At the r2SCAN meta-GGA level, Ag2 In2 La3 (C2/m, #12) shows a plasma energy ħω_p of 2.14 eV, a vF,rms of 3.00 ×10⁵ m/s, a ρ0 × λ of 35.9 ×10⁻¹⁶ Ω m², a lowest Drude plasma frequency of 1.75 eV, a ħω_p (max) of 2.47 eV and an electrical resistivity times electron mean free path (ρ·λ) for transport along the best axis of 28.7 ×10⁻¹⁶ Ω m².
At the r2SCAN meta-GGA level, Li2MgSbS4 (Imma) shows a plasma energy ħω_p of 2.43 eV, a vF,rms of 4.07 ×10⁵ m/s, a ρ0 × λ of 35.5 ×10⁻¹⁶ Ω m², a lowest Drude plasma frequency of 2.32 eV, a ħω_p (max) of 2.49 eV and an electrical resistivity times electron mean free path (ρ·λ) for transport along the best axis of 34.3 ×10⁻¹⁶ Ω m².
According to r2SCAN meta-GGA, Cu1 Rh2 Zr3 (P4/mmm, #123) has a plasma energy ħω_p of 4.36 eV, a vF,rms of 4.03 ×10⁵ m/s, a ρ0 × λ of 11.7 ×10⁻¹⁶ Ω m², a lowest Drude plasma frequency of 2.36 eV, a ħω_p (max) of 5.07 eV and an electrical resistivity times electron mean free path (ρ·λ) for transport along the best axis of 8.61 ×10⁻¹⁶ Ω m².
At the r2SCAN meta-GGA level, Ag1 Co1 Pd4 (P4/mmm, #123) shows a plasma energy ħω_p of 5.37 eV, a vF,rms of 4.57 ×10⁵ m/s, a ρ0 × λ of 9.02 ×10⁻¹⁶ Ω m², a lowest Drude plasma frequency of 2.60 eV, a ħω_p (max) of 6.31 eV and an electrical resistivity times electron mean free path (ρ·λ) for transport along the best axis of 6.47 ×10⁻¹⁶ Ω m².
According to r2SCAN meta-GGA, Cu1 Ge1 Mg1 (P4/nmm, #129) has a plasma energy ħω_p of 5.98 eV, a vF,rms of 8.85 ×10⁵ m/s, a ρ0 × λ of 12.6 ×10⁻¹⁶ Ω m², a lowest Drude plasma frequency of 4.77 eV, a ħω_p (max) of 6.50 eV and an electrical resistivity times electron mean free path (ρ·λ) for transport along the best axis of 10.8 ×10⁻¹⁶ Ω m².
At the r2SCAN meta-GGA level, BaAuAlSn2 (I4mm) shows a plasma energy ħω_p of 5.10 eV, a vF,rms of 8.84 ×10⁵ m/s, a ρ0 × λ of 17.7 ×10⁻¹⁶ Ω m², a lowest Drude plasma frequency of 3.71 eV, a ħω_p (max) of 5.67 eV and an electrical resistivity times electron mean free path (ρ·λ) for transport along the best axis of 14.8 ×10⁻¹⁶ Ω m².
At the r2SCAN meta-GGA level, Ba1 Ga12 Pd6 (R-3m, #166) shows a plasma energy ħω_p of 2.66 eV, a vF,rms of 4.28 ×10⁵ m/s, a ρ0 × λ of 32.1 ×10⁻¹⁶ Ω m², a lowest Drude plasma frequency of 2.55 eV, a ħω_p (max) of 2.87 eV and an electrical resistivity times electron mean free path (ρ·λ) for transport along the best axis of 27.9 ×10⁻¹⁶ Ω m².
According to r2SCAN meta-GGA, Al2 Hf3 Nb3 (Pmmm, #47) has a plasma energy ħω_p of 3.44 eV, a vF,rms of 2.95 ×10⁵ m/s, a ρ0 × λ of 14.1 ×10⁻¹⁶ Ω m², a lowest Drude plasma frequency of 2.92 eV, a ħω_p (max) of 3.99 eV and an electrical resistivity times electron mean free path (ρ·λ) for transport along the best axis of 10.2 ×10⁻¹⁶ Ω m².
At the r2SCAN meta-GGA level, N1 Pt1 V2 (Cmcm, #63) shows a plasma energy ħω_p of 3.09 eV, a vF,rms of 2.56 ×10⁵ m/s, a ρ0 × λ of 14.5 ×10⁻¹⁶ Ω m², a lowest Drude plasma frequency of 1.79 eV, a ħω_p (max) of 3.64 eV and an electrical resistivity times electron mean free path (ρ·λ) for transport along the best axis of 11.0 ×10⁻¹⁶ Ω m².
According to r2SCAN meta-GGA, La2 Mg3 Sn4 (Cmce, #64) has a plasma energy ħω_p of 3.40 eV, a vF,rms of 5.14 ×10⁵ m/s, a ρ0 × λ of 24.4 ×10⁻¹⁶ Ω m², a lowest Drude plasma frequency of 2.25 eV, a ħω_p (max) of 4.52 eV and an electrical resistivity times electron mean free path (ρ·λ) for transport along the best axis of 15.1 ×10⁻¹⁶ Ω m².
At the r2SCAN meta-GGA level, Cu1 S5 Y7 (Cmcm, #63) shows a plasma energy ħω_p of 2.83 eV, a vF,rms of 3.65 ×10⁵ m/s, a ρ0 × λ of 24.1 ×10⁻¹⁶ Ω m², a lowest Drude plasma frequency of 2.30 eV, a ħω_p (max) of 3.32 eV and an electrical resistivity times electron mean free path (ρ·λ) for transport along the best axis of 18.1 ×10⁻¹⁶ Ω m².
At the r2SCAN+rVV10 level, Te3 Zr2 (P2₁/m, #11) shows a plasma energy ħω_p of 0.95 eV, a vF,rms of 2.37 ×10⁵ m/s, a ρ0 × λ of 144 ×10⁻¹⁶ Ω m², a lowest Drude plasma frequency of 0.66 eV, a ħω_p (max) of 1.10 eV and an electrical resistivity times electron mean free path (ρ·λ) for transport along the best axis of 109 ×10⁻¹⁶ Ω m².
According to r2SCAN meta-GGA, Ge2 Pd7 Zr1 (I4/mmm, #139) has a plasma energy ħω_p of 4.07 eV, a vF,rms of 6.78 ×10⁵ m/s, a ρ0 × λ of 21.0 ×10⁻¹⁶ Ω m², a lowest Drude plasma frequency of 3.29 eV, a ħω_p (max) of 4.41 eV and an electrical resistivity times electron mean free path (ρ·λ) for transport along the best axis of 17.7 ×10⁻¹⁶ Ω m².
At the r2SCAN meta-GGA level, Bi2 Hf2 Ti1 (Cmc2₁, #36) shows a plasma energy ħω_p of 1.95 eV, a vF,rms of 2.28 ×10⁵ m/s, a ρ0 × λ of 33.3 ×10⁻¹⁶ Ω m², a lowest Drude plasma frequency of 1.30 eV, a ħω_p (max) of 2.25 eV and an electrical resistivity times electron mean free path (ρ·λ) for transport along the best axis of 26.3 ×10⁻¹⁶ Ω m².
At the r2SCAN meta-GGA level, As1 S2 Sc4 Se1 (P2/m, #10) shows a plasma energy ħω_p of 4.11 eV, a vF,rms of 5.25 ×10⁵ m/s, a ρ0 × λ of 16.2 ×10⁻¹⁶ Ω m², a lowest Drude plasma frequency of 3.75 eV, a ħω_p (max) of 4.37 eV and an electrical resistivity times electron mean free path (ρ·λ) for transport along the best axis of 14.7 ×10⁻¹⁶ Ω m².
According to r2SCAN meta-GGA, N6 Sc3 Ta1 Ti2 (C2/m, #12) has a plasma energy ħω_p of 5.54 eV, a vF,rms of 5.97 ×10⁵ m/s, a ρ0 × λ of 10.2 ×10⁻¹⁶ Ω m², a lowest Drude plasma frequency of 5.19 eV, a ħω_p (max) of 5.74 eV and an electrical resistivity times electron mean free path (ρ·λ) for transport along the best axis of 9.60 ×10⁻¹⁶ Ω m².